Calculated properties

| formula | system | functional | remark | q(EF = E_VBM), a-Si3N4 [e] | stable charge state with the Fermi level at the conduction band minimum of a-Si3N4 [e] |
|---|---|---|---|---|---|
| extra Cl atom at an interstitial site near the SiO2/Si3N4 interface | 2.5 Å into the amorphous SiO2 from interface 2, bonded to 1 N at charge +1, bonded to 1 Si at charge -1 | HSE06 | one site in one model; shallow levels aren't counted; its depth differs with its charge | 1 | -1 |